First-principles data

K2ClBr(11-20) (R-3m, #166), 9.2 Å slab
functional: DFT-PBE
valence band maximum below the vacuum level: 5.67 eV

HgPbSeTe (P6_3mc, #186), atomically thin sheet, 1-layer
functional: LAK
remark: doubtful
EA: 5.32 eV

CdZnGe2P4 (I-4, #82), In-for-Cd substitution, 1 out of 4
functional: MACE-MPA-0 (machine-learned potential)
substitution energy E_sub: 0.23 eV

molybdenum (Im-3m, #229)
functional: PW91
N(E) within ~0.2 eV of EF: 0.641 states/eV per atom
mean Fermi velocity ⟨vF⟩: 7.798 10⁵ m/s

rock-salt indium mononitride
functional: PW91
remark: doubtful
N(E) within ~0.4 eV of EF: 0.041 states/eV per atom

Cs3AgO (P63/mmc)
functional: MACE-MPA-0 (machine-learned potential)
ΔHf: -0.65 eV/atom

YCl (R-3m), sheet, 1 layer
functional: r2SCAN+D3(BJ)
ΔHf: -1.70 eV/atom

C15 Co2Nb, neutral Nb-on-Co antisite, niobium-rich, 24 atoms/cell
functional: DFT-PBE
energy of formation: 0.43 eV

LaSH (P4/nmm)
functional: DFT-r2SCAN
ΔHf: -1.81 eV/atom

TiHfS2Se2 (Pm, #6)
functional: DFT-PBEsol
N(E) within ~0.4 eV of EF: 0.206 states/eV per atom

Ru2YSi2 (I4/mmm, #139), neutral Ru self-interstitial, 25-atom supercell
functional: DFT-PBEsol
N(E) within ~0.4 eV of EF: 0.512 states/eV per atom

chromium(III) oxide chloride (Pmmn, #59), neutral O self-interstitial, 24-atom supercell
functional: rev-vdW-DF2
total magnetic moment per cell: 24 μB
largest on-site spin moment: 2.843 μB

Nb3Mn8Al (P3m1)
functional: DFT-PBE
total magnetic moment per atom: 0.09 μB/atom

AlGaInN3(11-20) (P3m1, #156), 8.2 Å slab
functional: DFT-PBE
EA: 4.38 eV

carborundum (R3m, #160), Bi-for-Si substitution, +2% (111) epitaxial strain, dopant fraction 1/16
functional: HSE06+D3(BJ)
remark: doubtful
total magnetic moment per cell: 0.000 μB
largest on-site spin moment: 0.000 μB

GaFeMnAs (P2_1, #4)
functional: SevenNet-0 (machine-learned potential)
B0: 99 GPa